## 45-degree asymmetric boundary where the (-3 0 -1) face of one C11b WSi2 grain meets the (5 -3 4) face of another
DFT-PBEsol results
remark: not checked against measurements
interfacial energy of the grain boundary: 2.03 J m⁻²